Simulation summary

## rearranged form of bare monoclinic HfO2(001), then modified (added HCl: 5.7 per nm²), recoil ejection of HfCl from the surface, outward-normal kick to the whole HfCl group, 5 Hf-O and 1 Hf-Cl bonds to the surface, Hf 2.21 Å below the highest atom, 1.06 nm² cell, 0 K
HSE06 on r2SCAN geometries results
remark: not checked against measurements
E_removal (neutral HfCl to infinite separation, unrelaxed): 20.51 eV